First-principles data

crystal & symmetry & system & functional & result \\
\hline
Zr4CdAlC2 & #187 & zinc incorporated on the aluminum sublattice, -0.75% (0001) epitaxial strain, dopant fraction 1/4 & DFT-PBE & lattice parameter along the a axis 3.296 Å; lattice constant c 15.06 Å; doped-site bond distance d_avg, averaged over the 12 nearest neighbours 3.170 Å; lattice volume change on a per-atom basis -0.111 % \\
SnSiO4 & #20 & - & DFT-r2SCAN & calculated largest eigenvalue gap in the neighborhood of the Fermi level 3.719 eV; calculated energy gap between occupied and unoccupied states 3.719 eV \\